Task: estimate the r2SCAN+rVV10 result for TaF4 in I4/mmm.
Answer: elastic constant C33 45.63 GPa, elastic constant C44 22.19 GPa and Poisson's ratio (Hill average) 0.238

In the lab, HfO2 (phase not stated) shows a Poisson's ratio of 0.25 (bulk value).
Task: estimate the PBEsol result for rutile HfO2 in P4_2/mnm.
Answer: elastic constant C33 491.6 GPa, elastic constant C44 106.1 GPa and Poisson's ratio (Hill average) 0.298